Formula  Case  Functional  Remark  ¹⁷O quadrupole coupling constant (C_Q) [MHz]  η (EFG)
amorphous form of InGaZnO4  O atom (bonded to 2 In and 1 Ga; 2.53 Å from the defect) at an O vacancy holding two H (charge +2; as one H on metal and a hydroxyl; the missing O was bonded to 2 Ga and 1 Zn; nearest metals Ga at 1.8 Å, Ga at 1.9 Å, Zn at 2.5 Å, Zn at 3.9 Å and Ga at 3.9 Å)  r2SCAN meta-GGA  such values missed their lab check; a learned potential made the glass  4.33  0.58